| compound | case | method | remark | result |
|---|---|---|---|---|
| bromine-assisted activation H₂* + Br* → HBr* + H* on Mo(110) precovered with 3.6 Br per nm² | slab area 1.12 × 10⁻¹⁴ cm² per cell | optB88-vdW//rev-vdW-DF2 | not checked against measurements | reaction energy with each species adsorbed separately 1.37 eV |
| pristine W(110) | reaction Hf(NMe2)4 → C8H23HfN4* + H* (by C-H scission; Hf(NMe2)4 = tetrakis(dimethylamido)hafnium) at a full inhibitor layer of methoxytrimethylsilane (bound by SiMe3(OMe) → SiC4H11O* + ½ H2; 2.7 per nm²), 1.48 nm² of surface per supercell | r²SCAN+rVV10 | not checked against measurements | ΔE, separated reactants → adsorbed products 0.10 eV |
| a-SiO₂ with a surface OH coverage of 4.1 per nm² | reaction [C6H4N3]* + MoO2Cl2 → Cl* + [C6H4N3]MoO2Cl at a full inhibitor layer of benzotriazole (bound by benzotriazole + OH* → C6H4N3* + H2O; 2.1 per nm²), less one molecule per cell,, 1.45 nm² of surface per supercell | optB88-vdW//r²SCAN+rVV10 | not checked against measurements; one patch of a glass that a learned potential made; the reference layer relaxed to a lower form; the slab has a lower form | ΔE, separated reactants → adsorbed products -0.32 eV |
| CH₃NC(C)O(ads) → CH₃NCO(ads) + C(ads) on Ru(101̄1) | - | RPBE//rev-vdW-DF2 | not checked against measurements | reaction energy with each species adsorbed separately -0.56 eV |
| Si₃₆N₂₂C₂₈H₅₄ model of a-SiCN:H at 39 at% H | reaction Si-C + NH3 → Si-NH2 + H-C of one molecule with one Si-C bond, for one 1.96 Å Si–C bond selected for low transition-state energy, attacked Si coordinated by 1 N and 3 C, leaving C by 1 H and 3 Si, at 102°, 111° and 121° to the breaking bond | PBE0-D3(BJ) on r²SCAN+rVV10 geometries | the same calculation in r2SCAN+rVV10 missed its lab check on reaction energies; the glass is a bond-switching model | ΔEr with respect to the isolated gas molecule and the empty glass host (exothermic if < 0) -0.87 eV |
| reaction IrO(MeCp)* → IrO* + (MeCp)* on Ir(211) | - | rev-vdW-DF2 | this method puts whole depositions too far uphill | reaction energy with each species adsorbed separately -1.04 eV |
| the reaction Ni(EtCp)2* → Ni(EtCp)* + (EtCp)* on Si-terminated NiSi2(111) | - | r²SCAN+rVV10//rev-vdW-DF2 | this method puts whole depositions too far uphill | reaction energy with each species adsorbed separately -1.85 eV |
| NH/TiN(111) (1 ML, adsorbed at the next-layer N sites) | reaction N-H* + MoO2Cl2 → N-MoO2Cl* + HCl, 0.93 nm² of surface per supercell | rev-vdW-DF2//r²SCAN+rVV10 | not checked against measurements | ΔE, separated reactants → adsorbed products -1.07 eV; reaction energy from the separated reactants to the separated products -0.87 eV; reaction energy for desorption of the gaseous product 0.21 eV |
| elementary step MoO₂(NH)Br₂* + H* → MoO₂(NH)Br* + HBr* on β-Mo₂N(001) with mixed Mo/N termination | - | RPBE//rev-vdW-DF2 | this method puts whole depositions too far uphill; the program warned about an electronic state | reaction energy with each species adsorbed separately 0.91 eV |
| a-Si₃N₄ surface bearing 4.3 NH₂ groups and 4.3 NH groups per nm² | reaction N-H* + HfCp(OMe)3 → N-Hf(OMe)3* + CpH (HfCp(OMe)3 = (cyclopentadienyl)trimethoxohafnium), 1.16 nm² of surface per supercell | HSE06-D3(BJ)//r²SCAN+rVV10 | not checked against measurements; its edge-sharing tetrahedra may be unusually reactive; one patch of a glass that a learned potential made; the slab has a lower form | ΔE, separated reactants → adsorbed products -1.23 eV; reaction energy from the separated reactants to the separated products -0.52 eV; reaction energy for desorption of the gaseous product 0.71 eV |
| otherwise clean Ge(001)-(2×1) surface | reaction GeH2* → GeH* + H* (decomposition of an adsorbed fragment; the group's H moves to a surface Ge atom that is two bonds from its site) bridging the two atoms of one dimer (Ge and Ge), slab model with a 2.56 nm² lateral cell | RPBE//r²SCAN+rVV10 | not checked against measurements | ΔrE -0.13 eV |
| CH₂* → CH* + H* on Si-terminated TiSi(210) (b < c < a) | - | r²SCAN+rVV10//rev-vdW-DF2 | not checked against measurements | reaction energy with each species adsorbed separately 0.30 eV |
| CHCHCHCCH dissociation into CHCHCH and CHC on the Si-terminated (011) surface of IrSi (lattice axes b < a < c) | - | optB88-vdW//rev-vdW-DF2 | not checked against measurements | reaction energy with each species adsorbed separately 0.49 eV |
| otherwise clean Si(001)-(2×1) surface | reaction F* + H* → HF(g) (recombinative desorption) at neighbouring atoms of two dimers in one row (Si-F and Si-H), slab model with a 2.36 nm² lateral cell | RPBE//r²SCAN+rVV10 | not checked against measurements | reaction energy including product desorption 2.25 eV; reaction energy to the adsorbed products, before desorption 2.35 eV; energy cost of desorbing the gaseous product from the surface -0.10 eV |
| a-HfO₂ with a surface OH coverage of 6.7 per nm² | reaction [C6H6N]* + MoO2Cl2 → Cl* + [C6H6N]MoO2Cl at a full inhibitor layer of aniline (bound by aniline + OH* → C6H6N* + H2O; 4.2 per nm²), 1.19 nm² of surface per supercell | r²SCAN+rVV10 | not checked against measurements; in the adsorbed product the ligand only bridges to the surface; one patch of a glass that a learned potential made | ΔE, separated reactants → adsorbed products 0.00 eV |
| pristine Pt(111) | reaction HfCl4 → HfCl3* + Cl* at a full inhibitor layer of acetic acid (bound by AcOH → C2H3O2* + ½ H2; 7.2 per nm²), 1.67 nm² of surface per supercell | rev-vdW-DF2//r²SCAN+rVV10 | not checked against measurements; includes a rearrangement of the surface; the inhibitors move aside, over an unknown barrier | ΔE, separated reactants → adsorbed products -1.55 eV |
| carbon-bridged OSG (SiCOH) with bridging CH₂:O = 1:3 (model Si₃₂C₁₆O₄₈H₃₂) | reaction Si-C + H2 → Si-H + H-C of one molecule with one Si-C bond, for one representative 1.87 Å Si–C bond, attacked Si coordinated by 1 O and 3 C, leaving C by 2 H and 2 Si, at 109°, 110° and 116° to the breaking bond | r²SCAN+rVV10 | this method missed its lab check on reaction energies; the glass is a bond-switching model | ΔEr with respect to the isolated gas molecule and the empty glass host (exothermic if < 0) 0.37 eV |
| the reaction CH3N(CH)CH2* → CH3NCH2* + CH* on Al-terminated RuAl(100) | - | RPBE//rev-vdW-DF2 | not checked against measurements | reaction energy with each species adsorbed separately 0.16 eV |
| Si0.5Ge0.5(100)-(2×1), with one Cl on each dimer atom | etch step (*Si)SiCl3 + Cl(g) → *Si• + SiCl4(g) (Cl• breaking the last Si-Si back bond; once the site has reacted with 2 Cl2), 1.22 nm² cell | rev-vdW-DF2//r²SCAN+rVV10 | not checked against measurements; includes the strain of a crowded layer; one random arrangement of the alloy; other bonds change too; without the halogen atom's spin-orbit coupling | reaction energy from the separated reactants to the separated products -4.03 eV; reaction energy from the separated reactants to the adsorbed products, before desorption -4.33 eV |
| pristine Cu(100) | reaction HfCl4 → HfCl3* + Cl* at a full inhibitor layer of (dimethylamino)trimethylsilane (bound by SiMe3(NMe2) → SiC5H14N* + ½ H2; 2.0 per nm²), 1.01 nm² of surface per supercell | optB88-vdW//r²SCAN+rVV10 | not checked against measurements; the inhibitors move aside, over an unknown barrier | ΔE, separated reactants → adsorbed products -0.85 eV |
| reaction Rh(cyclo[CH2CH2CHCHCH2CHCHCH])(acac)* → Rh(acac)* + cyclo[CH2CH2CHCHCH2CHCHCH]* on Rh(111) | acac: acetylacetonate | optB88-vdW//rev-vdW-DF2 | this method puts whole depositions too far uphill | reaction energy with each species adsorbed separately 0.41 eV |
| the reaction Ni(iPr-dad)* → Ni(CH3CH(CH3)NCHCHNC(CH3)CH3)* + H* on Ni/Si-terminated NiSi(111) | iPr-dad: 1,4-diisopropyl-1,4-diazabutadiene | r²SCAN+rVV10//rev-vdW-DF2 | this method puts whole depositions too far uphill | reaction energy with each species adsorbed separately -0.24 eV |
| PH* dissociation to H* and P* on the Al/Rh-terminated RhAl(110) surface | - | RPBE//rev-vdW-DF2 | not checked against measurements | reaction energy with each species adsorbed separately -0.12 eV |